B impurity at the Sigma 11 (113) symmetric tilt boundary about [1-10] in fcc Cu (solute coverage of one atom per 0.85 nm²) was studied in r2SCAN (remark: this method missed its lab check), where its ΔE_seg for the lowest-energy segregation site, bulk Cu interstitial reference (negative = attractive) equals -1.19 eV.